AlMoB MAB phase (Cmcm, no. 63), (010)-oriented surface | PET-MAD (on structures that it relaxed, not DFT) | barrier to splitting gaseous H2 by a learned potential, which relaxed the structures: 0.27 eV
monoclinic vanadium diarsenide (C2/m, no. 12), (20-1)-oriented surface | PET-MAD (on structures that it relaxed, not DFT) | barrier to splitting gaseous H2 by a learned potential, which relaxed the structures: 0.42 eV | barrier to splitting adsorbed H2 by a learned potential, which relaxed the structures: 0.48 eV